Simulation summary

Cs4H2S [I-42d] by r²SCAN+rVV10 => mean Bader charge (Cs) 0.75 e, mean Bader charge (H) -0.77 e, mean Bader charge (S) -1.47 e
tetragonal V₃As₂O₉ [P4bm] by r²SCAN+U+rVV10 => mean Bader charge (V) 2.14 e, mean Bader charge (As) 1.86 e, mean Bader charge (O) -1.13 e
tetragonal BaRuIn₂Ga intermetallic [P4/mmm] by r2SCAN meta-GGA => mean Bader charge (Ba) 1.11 e, mean Bader charge (Ru) -1.00 e, mean Bader charge (In) -0.03 e, mean Bader charge (Ga) -0.04 e
orthorhombic hafnium zirconium silicide HfZrSi [Ima2] by r2SCAN meta-GGA => mean Bader charge (Hf) 0.69 e, mean Bader charge (Zr) 0.98 e, mean Bader charge (Si) -1.66 e
cubic molybdenum platinum nitride Mo₃PtN [Pm3̄m] by r2SCAN meta-GGA => mean Bader charge (Mo) 0.98 e, mean Bader charge (Pt) -1.28 e, mean Bader charge (N) -1.65 e
monoclinic RuS₃O₉ [Cc] by r2SCAN meta-GGA => mean Bader charge (Ru) 1.56 e, mean Bader charge (S) 3.37 e, mean Bader charge (O) -1.30 e
rhombohedral Ca₃Cu₇Ga₂ intermetallic [R3̄m] by r2SCAN meta-GGA => mean Bader charge (Ca) 1.33 e, mean Bader charge (Cu) -0.53 e, mean Bader charge (Ga) -0.14 e
tetragonal Fe₃Co₄Zn intermetallic [P4/mmm] by r2SCAN meta-GGA => mean Bader charge (Fe) 0.27 e, mean Bader charge (Co) -0.24 e, mean Bader charge (Zn) 0.12 e
tetragonal calcium platinum copper germanide Ca₂Pt₃CuGe₄ [P4̄m2] by r2SCAN meta-GGA => mean Bader charge (Ca) 1.45 e, mean Bader charge (Pt) -1.23 e, mean Bader charge (Cu) -0.05 e, mean Bader charge (Ge) 0.21 e
Pd6Sn2P [P-62m] by r2SCAN meta-GGA => mean Bader charge (Pd) -0.23 e, mean Bader charge (Sn) 0.69 e, mean Bader charge (P) -0.02 e
BaPbSn2Cl8 [P-1] by r²SCAN+rVV10 => mean Bader charge (Ba) 1.63 e, mean Bader charge (Pb) 1.36 e, mean Bader charge (Sn) 1.34 e, mean Bader charge (Cl) -0.71 e
orthorhombic EuIrIn₄ intermetallic [Pmma] by r2SCAN meta-GGA => mean Bader charge (Eu) 1.27 e, mean Bader charge (Ir) -1.43 e, mean Bader charge (In) 0.04 e
monoclinic Sc₃CuSn₃ intermetallic [C2/m] by r2SCAN meta-GGA => mean Bader charge (Sc) 1.46 e, mean Bader charge (Cu) -0.69 e, mean Bader charge (Sn) -1.23 e
monoclinic potassium bismuth magnesium selenide KBiMgSe₃ [P2₁/m] by r²SCAN+rVV10 => mean Bader charge (K) 0.83 e, mean Bader charge (Bi) 1.14 e, mean Bader charge (Mg) 1.63 e, mean Bader charge (Se) -1.20 e
monoclinic KSmP₂S₆ [P2₁] by r2SCAN meta-GGA => mean Bader charge (K) 0.85 e, mean Bader charge (Sm) 1.99 e, mean Bader charge (P) 1.40 e, mean Bader charge (S) -0.94 e
Pd2Au2Sn [Imma] by r2SCAN meta-GGA => mean Bader charge (Pd) -0.16 e, mean Bader charge (Au) -0.27 e, mean Bader charge (Sn) 0.87 e
tetragonal bismuth indium niobium oxide BiInNbO₆ [P4₂nm] by r2SCAN meta-GGA => mean Bader charge (Bi) 2.28 e, mean Bader charge (In) 2.03 e, mean Bader charge (Nb) 2.88 e, mean Bader charge (O) -1.20 e
cubic NiCu₃ intermetallic [Fm3̄m] by r2SCAN meta-GGA => mean Bader charge (Ni) -0.05 e, mean Bader charge (Cu) 0.02 e
monoclinic BaCuZn₄ intermetallic [C2/m] by r2SCAN meta-GGA => mean Bader charge (Ba) 1.18 e, mean Bader charge (Cu) -0.29 e, mean Bader charge (Zn) -0.22 e
orthorhombic strontium zinc germanide SrZnGe₂ [Cmcm] by r2SCAN meta-GGA => mean Bader charge (Sr) 1.38 e, mean Bader charge (Zn) 0.03 e, mean Bader charge (Ge) -0.71 e
tetragonal manganese iron zinc nitride Mn₂FeZnN [P4/mmm] by r2SCAN meta-GGA => mean Bader charge (Mn) 0.75 e, mean Bader charge (Fe) 0.45 e, mean Bader charge (Zn) -0.33 e, mean Bader charge (N) -1.63 e
TlV2S4 [Imm2] by r2SCAN meta-GGA => mean Bader charge (Tl) 0.64 e, mean Bader charge (V) 1.49 e, mean Bader charge (S) -0.90 e
Sr2AlSbO6 [Fm-3m] by r2SCAN meta-GGA => mean Bader charge (Sr) 1.62 e, mean Bader charge (Al) 2.61 e, mean Bader charge (Sb) 3.11 e, mean Bader charge (O) -1.49 e
orthorhombic Ba₂RhZn₃ intermetallic [Fmmm] by r2SCAN meta-GGA => mean Bader charge (Ba) 1.18 e, mean Bader charge (Rh) -1.18 e, mean Bader charge (Zn) -0.39 e
tetragonal calcium rhodium gallium germanide CaRh₂GaGe [I4mm] by r2SCAN meta-GGA => mean Bader charge (Ca) 1.44 e, mean Bader charge (Rh) -0.72 e, mean Bader charge (Ga) 0.12 e, mean Bader charge (Ge) -0.11 e
rhombohedral silver magnesium fluoride AgMgF₃ [R3̄] by r2SCAN meta-GGA => mean Bader charge (Ag) 0.78 e, mean Bader charge (Mg) 1.79 e, mean Bader charge (F) -0.86 e
rhombohedral cesium lead vanadium oxide Cs₂PbV₂O₇ [R3̄m] by r2SCAN meta-GGA => mean Bader charge (Cs) 0.89 e, mean Bader charge (Pb) 1.53 e, mean Bader charge (V) 2.23 e, mean Bader charge (O) -1.11 e
Zr2FeAg [P4/mmm] by r2SCAN meta-GGA => mean Bader charge (Zr) 1.23 e, mean Bader charge (Fe) -1.32 e, mean Bader charge (Ag) -1.15 e
orthorhombic sodium thallium selenide NaTlSe [Pnma] by r²SCAN+rVV10 => mean Bader charge (Na) 0.84 e, mean Bader charge (Tl) 0.37 e, mean Bader charge (Se) -1.21 e
Rh2TeO6 [P42/mnm] by r2SCAN meta-GGA => mean Bader charge (Rh) 1.52 e, mean Bader charge (Te) 3.33 e, mean Bader charge (O) -1.06 e
BaSrCuGe3 [Fmmm] by r2SCAN meta-GGA => mean Bader charge (Ba) 1.23 e, mean Bader charge (Sr) 1.41 e, mean Bader charge (Cu) -0.34 e, mean Bader charge (Ge) -0.76 e
cubic zirconium aluminum oxide Zr₃Al₂O [P4₁32] by r2SCAN meta-GGA => mean Bader charge (Zr) 0.97 e, mean Bader charge (Al) -0.72 e, mean Bader charge (O) -1.48 e